According to ωB97X-D3(BJ), gaseous Nb(NMe2)2⁻ (triplet, anion of: bis(dimethylamido)niobium) has a zero-point energy of 4.391 eV.
According to r2SCAN, Ir [Fm-3m] (in shear on (110) along [1-10], other stresses relaxed) (remark: past the first instability in r2SCAN) has a strain energy (at 14% shear strain) of 161.5 meV/atom, a strain energy (at 17.5% shear strain) of 245.5 meV/atom, a strain energy (at 21% shear strain) of 341.3 meV/atom, a strain energy (at 24.5% shear strain) of 444.2 meV/atom, a strain energy (at 28% shear strain) of 549.6 meV/atom and a strain energy (at 29.8% shear strain) of 602.4 meV/atom.
According to r2SCAN+rVV10//rev-vdW-DF2, the reaction C2H2* → 2 CH* on Si-terminated NiSi2(111) (remark: the same calculation in rev-vdW-DF2 missed its lab check; a much lower path may exist) has an activation barrier from the adsorbed reactant of 2.37 eV and an energy of the transition state relative to the gas-phase reactant of 0.25 eV.
At the r2SCAN+rVV10//rev-vdW-DF2 level, CH3N* -> CH2N* + H* on δ-Ni2Si(100) with Ni termination, in the b < a < c setting (remark: not checked against measurements) shows a reaction energy (each species adsorbed separately) of 0.29 eV.